Formula  Space group  System  Theory  Remark  Result
pentatitanium trisilicide (Ti5Si3)  P63/mcm, No. 193  (10-11) surface, outer planes as cut: Si/Ti/TiSi/Ti at depths of 0.0/0.1/0.4/0.8 Å  r2SCAN+rVV10//rev-vdW-DF2  not checked against measurements  surface energy (at mid-range chemical potentials) 2.6 J m-2
P21/c monoclinic phase of ZrO2 with N dopants at 3.12% of anion sites and charge-neutralizing O vacancies at 1.56% of sites  -  stress-free, Zr32O61N2 cell  r2SCAN+rVV10  not checked against measurements  min(a_pc, b_pc, c_pc) 5.145 Å; intermediate axis length of the pseudocubic unit cell 5.221 Å; length of the longest pseudocubic cell edge 5.308 Å
P4mm KNbO3(001) ferroelectric capacitor with NiO2-terminated LaNiO3(001) top and bottom electrodes in short circuit  -  17 cation planes thick, ending in KO, cubic perovskite LaNiO3 strained to fit the film, abrupt single-domain model, planes counted from the interface that the polarization points away from  r2SCAN+rVV10  not checked against measurements  polar cation–anion offset (out of plane, cation plane no. 1) -0.03 Å; polar cation–anion offset (out of plane, cation plane no. 2) 0.03 Å; polar cation–anion offset (out of plane, cation plane no. 3) 0.04 Å; polar cation–anion offset (out of plane, cation plane no. 4) 0.09 Å; polar cation–anion offset (out of plane, cation plane no. 5) 0.06 Å; polar cation–anion offset (out of plane, cation plane no. 6) 0.11 Å
reaction [MoF6(OH)]⁻(aq) ⇌ [MoOF6]²⁻(aq) + H⁺(aq)  -  -  DLPNO-CCSD(T)/CBS//B3LYP-D4 plus ωB97M-V/SMD solvation with no outer waters and a literature proton hydration energy  the same calculation in ωB97M-V/SMD missed its lab check; the method's mean absolute error on like measurements is 4.4 log units  acid dissociation constant (pKa) at 25 °C -18.1
VSi2  P6222  randomly placed Si atoms on V sites, 12.2 per 100 lattice sites, or 37% of the V sites  PBEsol  the lattice partly rebuilt itself on relaxing; not fully relaxed  crystal density 4.11 g/cm^3; volume change relative to the perfect crystal with the same number of lattice sites (uncertainty at least 0.5 percentage points) 6.7 %
t-phase Hf0.5Zr0.5O2 (space group P42/nmc) with 6.25 cation% Ti  -  clamped to the polar phase's (001) plane at -3% biaxial strain, in its own lowest orientation, one quasi-random Hf15Zr15Ti2O64 cell  LDA  the same calculation in r2SCAN+rVV10 missed its lab check  orientationally averaged static dielectric constant, clamped cell 39.3; out-of-plane static k value at fixed strain (4-fold axis perpendicular to the film plane) 19.2; lowest principal clamped static permittivity ε^S 19.2; median principal value of the static relative permittivity tensor, constant strain 44.8; maximum principal static dielectric constant, strain-clamped 53.9
Cl–Si(100)(2×1) with one Si–Cl bond per dimer atom  -  C atom (in C2H6Al; bonded to 3 H and Al; one of 2 alike) of reacted AlMe3 (split into C2H6AlCl (with Cl from the slab, with no bond to the surface) and CH3 (on Si)), coverage 0.85 per nm²  PBEsol ΔSCF on r2SCAN+rVV10 geometries  its lab check passed, but had no case like this; other products may be lower  C 1s core ionization energy (relative to the vacuum level of the surface with no adsorbate, calibrated using one experimental peak) 288.90 eV
gas-phase reaction Mn(C5Me5)2 → Mn(C5Me5) + C5Me5  -  -  ωB97M(2)//PBE0-D3(BJ)  not checked against measurements; the functionals disagree widely; far from the other functionals  enthalpy of bond dissociation at 298 K 438.1 kJ/mol
(01-12) InF3  -  reaction In(OCH3)3* → In vacancy + In(OCH3)3(g) at a top In atom (originally bonded to 6 F), 1.17 nm² cell  ωB97M-V//r2SCAN+rVV10  not checked against measurements  desorption energy of the volatile etch product 5.40 eV
Bi(NMe2)3 adsorbed on hydroxylated α-Al2O3(0001), with 15.3 bridging OH per nm²  -  coverage 0.73 per nm², intact  HSE06-D3//r2SCAN+rVV10  not checked against measurements  adsorption energy E_ads (negative = exothermic) -1.42 eV
cyclopentadienyl (Cp) adlayer on Mo(110)  -  1.12 nm² cell  rev-vdW-DF2  not checked against measurements; at best metastable in rev-vdW-DF2; a forced packing, past saturation  integral formation energy per adsorbate at 4.5 nm⁻², CH4(g)/H2(g) references 4.63 eV
β-Si3N4(0001) with 6.0 NH2 and 6.0 NH per nm²  -  surface N atom (bonded to H and Si, and to Ti of the adsorbate; accepting an H bond from N; 0.1 Å above the adsorbate-free surface's top heavy atom) beside intact adsorbed TiI4, coverage 0.67 per nm²  PBEsol ΔSCF on r2SCAN+rVV10 geometries  its lab check passed, but had no case like this; a bond of the surface opens  N 1s core ionization energy (relative to the vacuum level of the surface with no adsorbate, calibrated using one experimental peak) 400.94 eV; N 1s BE shift from the substrate signal 0.39 eV
polar orthorhombic (Pca21) ZrO2 with Y on 6.25% of the cation sites, compensating vacancies on 1.56% of the O sites and uncompensated vacancies on 3.12% of the O sites  -  stress-free, one quasi-random Zr30Y2O61 cell  r2SCAN+rVV10  not checked against measurements  unit-cell edge length a 5.268 Å; unit-cell dimension along the b axis 5.071 Å; lattice constant c 5.100 Å
bare anatase TiO2(101)  -  top Ti atom (originally bonded to 5 O) carrying 2 OCH3 (the surface has 2 H on its O atoms), 1.55 nm² cell  r2SCAN+rVV10  -  Bader net atomic charge (NAC) of Ti 2.35 e; Σq_Bader over the ligands -1.05 e; Ti atom outward displacement 0.38 Å; shortest Ti–surface bond length 1.95 Å; CN of Ti to the surface (remaining bonds, excluding ligands) 4
OsAl  Pm-3m, No. 221  Cl bound to the Os vacancy  PBEsol on rescaled r2SCAN geometries  not checked against measurements  log10 of the vacancy concentration per host atom required to trap 50% of the Cl at 100 °C -61.5; log10 of the vacancy concentration per host atom required to trap 50% of the Cl at 400 °C -34.9; log10 of the vacancy concentration per host atom required to trap 50% of the Cl at 800 °C -22.5
Mo(CO) adsorbed on Si-terminated Mo3Si(110)  -  -  rev-vdW-DF2  this method missed its lab check  formation energy ΔE_f with respect to solid molybdenum and gaseous CH4, H2O and H2 2.15 eV